{"compound": "yttrium aluminum silicide YAlSi2", "space_group": "P-3m1, trigonal", "method": "PBEsol", "volume [Å3/atom]": 19.2}
{"compound": "MgScCu2 intermetallic", "space_group": "Fm-3m, cubic", "system": "cadmium-for-magnesium substitution (Cd_Mg), 1/8 substitution", "method": "WC", "density of states N(E) averaged over approximately E_F ± 0.4 eV [states/eV per atom]": 0.636}
{"compound": "PdCuZnAl intermetallic", "space_group": "P4mm, tetragonal", "system": "(1 1 0)-oriented surface, d_slab = 6.4 Å", "method": "TASK", "theoretical energy band gap [eV]": 0.00}
{"compound": "ScZrRh6 intermetallic", "space_group": "P4/mmm, tetragonal", "system": "neutral scandium vacancy (V_Sc), supercell of 32 atoms", "method": "PBEsol", "density of states N(E) averaged over approximately E_F ± 0.4 eV [states/eV per atom]": 0.964}
{"compound": "SrPt2CuGa intermetallic", "space_group": "I-4m2, tetragonal", "method": "PBEsol", "density of states N(E) averaged over approximately E_F ± 0.2 eV [states/eV per atom]": 0.431}
{"compound": "Ge2 Si1 Sn3", "space_group": "Pmm2, orthorhombic", "system": "phosphorus-for-silicon substitution (P_Si) (site 1 of 2), 1/4 substitution", "method": "PBEsol", "density of states N(E) averaged over approximately E_F ± 0.4 eV [states/eV per atom]": 0.152}
{"compound": "ZrNi5B2", "space_group": "Immm", "system": "(100) surface, 8.4 Å film", "method": "r2SCAN", "mean nearest-neighbor separation [Å]": 2.074, "film thickness (nucleus to nucleus) [Å]": 6.846, "shortest interatomic distance [Å]": 1.975}
{"compound": "D022 VAl3", "space_group": "I4/mmm", "system": "As substituting for V, 1 in 9", "method": "rev-vdW-DF2", "remark": "doubtful: it includes the strain energy of another functional's geometry", "substitution energy [eV]": 2.88}
{"compound": "Mg2Pt3Pd8 intermetallic", "space_group": "P-1, triclinic", "system": "(0 1 0)-oriented surface, d_slab = 5.9 Å", "method": "PET-MAD-S 1.6 (machine-learned potential)", "surface formation energy [J/m²]": 1.74}
{"compound": "magnesium platinum silicide Mg4PtSi2", "space_group": "R-3m, rhombohedral", "method": "HSE06", "theoretical energy band gap [eV]": 0.00}
{"compound": "Ba3 Ge3 Pb2 Sn1 Sr3", "space_group": "C2, monoclinic", "method": "optB86b-vdW", "remark": "doubtful: it includes the strain energy of another functional's geometry", "excess enthalpy over a mechanical mixture of Amm2 BaSrSnGe and Amm2 BaSrPbGe [meV/atom]": 0.209}
{"compound": "rocksalt CdS", "system": "palladium-for-cadmium substitution (Pd_Cd), 1/27 substitution", "method": "BLYP", "theoretical energy gap between occupied and unoccupied states [eV]": 0.138}